Calculated properties

hybrid DFT (HSE06) predicts that a sheet of InSiTe<sub>3</sub> (biaxially strained in plane by -3%) has an electron affinity of 4.01 eV.
HISS predicts that a sheet of USbAsO6 (+2% biaxial strain in its plane) (remark: doubtful) has an electron affinity of 2.80 eV.
DFT (PBEsol) gives a sheet of ordered In<sub>0.75</sub>Ga<sub>0.25</sub>Te (remark: doubtful) an electron affinity of 4.04 eV.
DFT-LDA predicts that a sheet of Sb<sub>2</sub>S<sub>3</sub> (uniaxial ε = -0.8% along the shortest lattice translation) has an electron affinity of 4.35 eV.
DFT-LDA predicts that a sheet of MoSeTe (remark: doubtful) has an electron affinity of 3.81 eV.
PBE0@PBE gives a sheet of B<sub>2</sub>NSb (biaxially strained in plane by +1.5%) an electron affinity of 3.68 eV.
DFT (r2SCAN) gives a sheet of Mo2S2SeTe (remark: doubtful) an electron affinity of 4.44 eV.
DFT (PBEsol) predicts that a sheet of ZrSSe (remark: doubtful) has an electron affinity of 5.67 eV.
DFT (PBEsol) predicts that a sheet of ordered W<sub>0.5</sub>Mo<sub>0.5</sub>S<sub>1.5</sub>Se<sub>0.5</sub> (-2% in-plane uniaxial strain perpendicular to the shortest lattice vector) (remark: doubtful) has an electron affinity of 4.16 eV.
DFT (PBEsol) gives a sheet of NbSe<sub>2</sub>Cl<sub>2</sub> (+2% in-plane uniaxial strain perpendicular to the shortest lattice vector) an electron affinity of 4.23 eV.
DFT (PBEsol) predicts that a sheet of ordered Sn<sub>0.5</sub>Ge<sub>0.5</sub>O<sub>2</sub> has an electron affinity of 5.48 eV.
PBE0@PBE gives a sheet of InSe (uniaxial ε = -0.8% along the shortest lattice translation) an electron affinity of 3.84 eV.